DFT results

formula & case & method & energy of mixing from In5GaSe6 and In5GaTe6 as such sheets [meV/atom] \\
\hline
In$_{5}$GaTe$_{5}$Se & freestanding sheet & PET-OMat-S (machine-learned potential) & 11.64 \\